Computed values

compound	symmetry	case	functional	remark	result	experiment
Ta4Pd	I4/m	at 2.5 GPa	hybrid DFT (HSE06)	-	density of states within about 0.2 eV of the Fermi level 0.670 states/eV per atom	-
rutile chromium(IV) oxide	P42/mnm	-	DFT (PBEsol)	not the ground state	net magnetic moment 0.00 μB/atom	saturation moment per atom 0.67 μB (rutile, magnetization)